At the r²SCAN level, CoNi4Be in P4/mmm shows a shear modulus of 106 GPa and a Young's modulus of 272 GPa.
According to r²SCAN, Co2Sn13 in P-1 has a shear modulus of 24 GPa and a Young's modulus of 62 GPa.
At the r2SCAN+D4 level, C12TeF10 in P21 shows a shear modulus of 4 GPa and a Young's modulus of 11 GPa.
According to r²SCAN, Ti2SnO6 in P-31m has a shear modulus of 119.1 GPa and a Young's modulus of 303 GPa.
According to r²SCAN, Sc4Mn4Si7 in I4/mmm (NSP calculation) has a shear modulus of 108 GPa and a Young's modulus of 265 GPa.
At the r²SCAN level, V3C in Cmcm shows a shear modulus of 145 GPa and a Young's modulus of 366 GPa.
At the r2SCAN+rVV10 level, ordered CdPbSb1.5P0.5 in C2 shows a shear modulus of 18 GPa and a Young's modulus of 47 GPa.
According to r²SCAN, Sr3SnS4 in Pmmm has a shear modulus of 32 GPa and a Young's modulus of 80 GPa.